Relaxed structures from a DFT study of the etch step CHF3(g) → CHF2 (on 1 O and 1 Ru) + F (on 1 Ru) (CHF3 breaking its C-F bond) on bare RuO2(110)

They can include metastable forms and reference structures, such as a clean host or a free molecule. Learned potentials proposed many of the starting structures, and made any amorphous part.

A slab (CF3HO72Ru36, net moment 10.1 μB), relaxed in r2SCAN+rVV10 with the first 36 atoms held:
113
Lattice="11.253 0 0 -4.1649 10.4539 0 0 0 25" pbc="T T F"
O 0 0 6
O 8.683 1.742 6
O 6.114 3.484 6
O 3.544 5.227 6
O 0.975 6.969 6
O -1.594 8.711 6
O 2.367 0.725 7.229
Ru 4.341 0.871 7.229
Ru 9.967 0.871 7.229
O 6.316 1.017 7.229
O -0.202 2.467 7.229
Ru 1.772 2.613 7.229
Ru 7.398 2.613 7.229
O 3.746 2.759 7.229
O 8.481 4.21 7.229
Ru -0.797 4.356 7.229
Ru 4.829 4.356 7.229
O 1.177 4.501 7.229
O 5.911 5.952 7.229
Ru 2.26 6.098 7.229
Ru 7.886 6.098 7.229
O -1.392 6.244 7.229
O 3.342 7.694 7.229
Ru -0.31 7.84 7.229
Ru 5.316 7.84 7.229
O 7.29 7.986 7.229
O 0.773 9.436 7.229
Ru -2.879 9.582 7.229
Ru 2.747 9.582 7.229
O 4.721 9.728 7.229
O 0 0 8.457
O 8.683 1.742 8.457
O 6.114 3.484 8.457
O 3.544 5.227 8.457
O 0.975 6.969 8.457
O -1.594 8.711 8.457
O 4.341 0.872 9.102
O 1.773 2.613 9.102
O -0.796 4.355 9.102
O 7.885 6.099 9.106
O 5.318 7.84 9.106
O 2.746 9.584 9.102
Ru 5.626 0.001 10.325
Ru 3.057 1.742 10.328
Ru 0.488 3.484 10.326
Ru -2.082 5.227 10.328
Ru 6.601 6.97 10.336
Ru 4.032 8.711 10.328
Ru -0.001 0.002 10.414
O 1.975 0.145 10.381
O 6.71 1.596 10.379
Ru 8.684 1.743 10.417
O -0.596 1.889 10.376
O 4.14 3.339 10.381
Ru 6.114 3.484 10.416
O 8.089 3.63 10.379
O 1.569 5.082 10.379
Ru 3.543 5.227 10.417
O 5.518 5.373 10.383
O -0.999 6.823 10.379
Ru 0.975 6.97 10.416
O 2.949 7.115 10.379
O 7.684 8.566 10.385
Ru -1.593 8.711 10.414
O 0.381 8.857 10.376
O 5.114 10.309 10.379
O 4.342 0.871 11.567
O 1.772 2.614 11.568
O -0.798 4.355 11.566
O 7.896 6.09 11.573
O 5.305 7.847 11.574
O 2.746 9.582 11.565
O -0.002 0.014 12.338
O 8.686 1.743 12.345
O 6.115 3.475 12.34
O 3.535 5.225 12.341
O 0.974 6.971 12.344
O -1.58 8.714 12.338
Ru 4.344 0.871 13.42
Ru 1.772 2.616 13.42
Ru -0.799 4.355 13.419
Ru 7.881 6.1 13.429
Ru 5.32 7.836 13.43
Ru 2.747 9.581 13.418
O 5.921 5.964 13.539
O 7.284 7.976 13.541
O 2.382 0.746 13.61
O 6.305 0.997 13.616
O -0.19 2.486 13.621
O 3.735 2.741 13.617
O 8.495 4.228 13.611
Ru 4.832 4.358 13.65
O 1.163 4.484 13.616
O -1.403 6.222 13.61
O 3.353 7.714 13.61
O 0.785 9.455 13.621
Ru -2.876 9.588 13.627
O 4.705 9.711 13.609
Ru 9.962 0.87 13.665
Ru 7.4 2.615 13.664
Ru 2.26 6.101 13.664
Ru -0.308 7.834 13.665
O 8.682 1.741 14.782
O 6.117 3.494 14.773
O 3.552 5.234 14.77
O 0.974 6.967 14.786
O -1.612 8.699 14.769
O 7.083 10.433 14.772
F 7.504 6.375 15.849
F 5.678 7.611 15.828
H 7.532 8.386 16.089
C 6.94 7.513 16.355
F 6.807 7.342 17.651

A slab (CF3HO72Ru36, net moment 10.1 μB), relaxed in r2SCAN+rVV10 with the first 36 atoms held:
113
Lattice="11.253 0 0 -4.1649 10.4539 0 0 0 25" pbc="T T F"
O 0 0 6
O 8.683 1.742 6
O 6.114 3.484 6
O 3.544 5.227 6
O 0.975 6.969 6
O -1.594 8.711 6
O 2.367 0.725 7.229
Ru 4.341 0.871 7.229
Ru 9.967 0.871 7.229
O 6.316 1.017 7.229
O -0.202 2.467 7.229
Ru 1.772 2.613 7.229
Ru 7.398 2.613 7.229
O 3.746 2.759 7.229
O 8.481 4.21 7.229
Ru -0.797 4.356 7.229
Ru 4.829 4.356 7.229
O 1.177 4.501 7.229
O 5.911 5.952 7.229
Ru 2.26 6.098 7.229
Ru 7.886 6.098 7.229
O -1.392 6.244 7.229
O 3.342 7.694 7.229
Ru -0.31 7.84 7.229
Ru 5.316 7.84 7.229
O 7.29 7.986 7.229
O 0.773 9.436 7.229
Ru -2.879 9.582 7.229
Ru 2.747 9.582 7.229
O 4.721 9.728 7.229
O 0 0 8.457
O 8.683 1.742 8.457
O 6.114 3.484 8.457
O 3.544 5.227 8.457
O 0.975 6.969 8.457
O -1.594 8.711 8.457
O 4.341 0.87 9.102
O 1.772 2.611 9.102
O -0.799 4.355 9.105
O 7.886 6.097 9.105
O 5.315 7.84 9.102
O 2.746 9.582 9.102
Ru 3.057 1.741 10.326
Ru 0.487 3.484 10.327
Ru 9.17 5.226 10.333
Ru 6.601 6.969 10.327
Ru 4.03 8.711 10.325
Ru 1.461 10.453 10.327
Ru -0.001 -0.001 10.416
O 1.974 0.145 10.38
O 6.709 1.595 10.38
Ru 8.683 1.74 10.416
O -0.595 1.887 10.38
O 4.138 3.338 10.377
Ru 6.112 3.483 10.416
O 8.087 3.629 10.384
O 1.57 5.08 10.378
Ru 3.544 5.226 10.417
O 5.518 5.372 10.38
O -1 6.823 10.382
Ru 0.975 6.968 10.416
O 2.949 7.114 10.38
O 7.683 8.566 10.378
Ru -1.596 8.711 10.417
O 0.379 8.856 10.382
O 5.114 10.307 10.377
O 4.341 0.87 11.567
O 1.772 2.613 11.565
O -0.787 4.351 11.569
O 7.878 6.107 11.572
O 5.316 7.84 11.564
O 2.746 9.582 11.567
O 8.682 1.728 12.341
O 6.101 3.478 12.34
O 3.542 5.223 12.344
O 0.98 6.968 12.341
O -1.597 8.716 12.342
O 7.086 10.451 12.343
Ru 4.339 0.869 13.42
Ru 1.769 2.612 13.418
Ru -0.805 4.354 13.423
Ru 7.889 6.09 13.427
Ru 5.316 7.836 13.417
Ru 2.746 9.58 13.42
O 8.487 4.217 13.53
O 2.377 0.743 13.615
O 6.301 0.995 13.62
O -0.19 2.483 13.608
Ru 7.397 2.612 13.646
O 3.731 2.738 13.619
O 1.162 4.479 13.615
O 5.921 5.969 13.606
O -1.402 6.227 13.562
O 3.354 7.71 13.615
O 7.275 7.965 13.612
O 0.784 9.453 13.614
O 4.708 9.705 13.619
Ru 9.969 0.868 13.663
Ru 4.828 4.355 13.663
Ru 2.257 6.093 13.664
Ru -0.311 7.837 13.651
Ru -2.885 9.579 13.663
O 8.686 1.751 14.771
O 6.122 3.491 14.775
O 3.544 5.225 14.782
O 0.969 6.962 14.775
O -1.6 8.703 14.772
O 7.087 10.452 14.784
F 8.148 5.804 15.845
F -1.285 4.543 15.897
C -2.041 5.418 16.609
F -1.316 6.478 16.878
H 8.836 4.921 17.502
